formula  symmetry  functional  result
ScZrV2As2  I4mm, no. 107  r2SCAN meta-GGA  ρ 6.492 g/cm3; mean nearest-neighbour distance 2.644 Å; cell parameter a 3.736 Å; lattice parameter c 14.21 Å; ⟨dNN⟩ (As site, 9-fold coordination) 2.682 Å
LaTi2Ge4  I4/mmm, no. 139  r2SCAN meta-GGA  D(E) averaged from about 0.2 eV below to about 0.2 eV above EF 0.408 states/eV per atom